DFT results

Q: What does r2SCAN meta-GGA give for a neutral V vacancy (8-fold site) in V3Pd2 [I4/mmm] (25-atom cell, V-rich)?
A: The formation enthalpy is 2.68 eV.

Q: What does DFT-LDA give for a neutral carbon vacancy (site 5 of 7) in Hf3TaNb3C7 (hafnium tantalum niobium carbide) [Cm, No. 8] (pure-element reservoirs, 42-atom supercell) (remark: doubtful: it includes the strain energy of another functional's geometry)?
A: The formation enthalpy is 0.72 eV.

Q: What does BEEF-vdW give for a neutral calcium-on-yttrium antisite in intermetallic CaYPt2 [P4/mmm, No. 123] (pure-element reservoirs, 32-atom supercell) (remark: doubtful: it includes the strain energy of another functional's geometry)?
A: The formation enthalpy is 0.63 eV.

Q: What does HSE06 hybrid DFT give for a neutral Sb interstitial in Zr3Pd4Sb4 [I-42m] (33-atom cell, from the pure elements) (remark: doubtful: it includes the strain energy of another functional's geometry)?
A: The formation enthalpy is 2.35 eV.

Q: What does HSE06 hybrid DFT give for a neutral tin-on-germanium antisite in Sn3GeSi2 [I-4m2, No. 119] (pure-element reservoirs, 30-atom supercell) (remark: doubtful: it includes the strain energy of another functional's geometry)?
A: The formation enthalpy is 0.15 eV.

Q: What does r2SCAN+SOC give for a neutral yttrium vacancy in intermetallic YCu2Ga2 [I4/mmm, No. 139] (pure-element reservoirs, 25-atom supercell) (remark: doubtful: it includes the strain energy of another functional's geometry)?
A: The formation enthalpy is 4.43 eV.

Task: estimate the r2SCAN meta-GGA result for a neutral strontium vacancy (site 4 of 4) in Sr7In3O2 (strontium indium oxide) [P2/m, No. 10] (pure-element reservoirs, 24-atom supercell).
Answer: formation enthalpy 1.32 eV

Q: What does r2SCAN meta-GGA give for a neutral Ga-on-Co antisite in Co3Ga3Ge [R-3m] (28-atom cell, from the pure elements)?
A: The formation enthalpy is 2.23 eV.